Simulation summary

Ag6CuPt7 (space group Amm2) by DFT (PBEsol) -> alloy formation enthalpy from the I4/mmm parent compounds Ag3Cu4 and Ag3Pt4 -33.85 meV/atom
CdHgAsBr (space group Pmma, orthorhombic), isolated sheet, layer number N = 1 by HISS+SOC -> VBM depth below vacuum 6.24 eV